Calculated properties

| crystal | system | theory | remark | result |
|---|---|---|---|---|
| ZB indium phosphide | P(In), charge state 0 | r2SCAN | such values missed their lab check, which had only other elements; one k-point can split like atoms by about 0.3 eV | ΔEB(P 2p) w.r.t. perfect bulk (initial-state approx., 1 atom, 0.7 Å from defect center) 1.54 eV; initial-state EB(defective) − EB(pristine) for P 2p, averaged over 3 atoms 2.2 Å from the defect center 0.62 eV; ΔEB(P 2p) w.r.t. perfect bulk (initial-state approx., 1 atom, 2.9 Å from defect center) -0.60 eV; initial-state EB(defective) − EB(pristine) for In 3d, averaged over 3 atoms 3.7 Å from the defect center 0.01 eV; initial-state EB(defective) − EB(pristine) for In 3d, averaged over 2 atoms 4.2 Å from the defect center 0.21 eV; initial-state EB(defective) − EB(pristine) for P 2p, averaged over 3 atoms 4.4 Å from the defect center -0.02 eV |
| zinc-blende gallium phosphide | As(Ga), charge state 0 | r2SCAN | such values missed their lab check, which had only other elements | initial-state P 2p core-level binding energy shift relative to the pristine crystal, averaged over 3 atoms at 2.5 Å from the defect center (lower value of 2 inequivalent site types at that distance) 0.05 eV; initial-state P 2p core-level binding energy shift relative to the pristine crystal for an atom 2.5 Å from the defect center (higher value of 2 inequivalent site types at that distance) 0.30 eV; initial-state EB(defective) − EB(pristine) for Ga 2p, averaged over 3 atoms 3.8 Å from the defect center 0.01 eV; initial-state Ga 2p core-level binding energy shift relative to the pristine crystal, averaged over 5 atoms at 3.9 Å from the defect center (lower value of 2 inequivalent site types at that distance) -0.04 eV; Ga 2p BE(defective) − BE(pristine), initial state only, 3-atom mean for the higher-valued of 2 kinds of site at 3.9 Å from the defect centre 0.06 eV |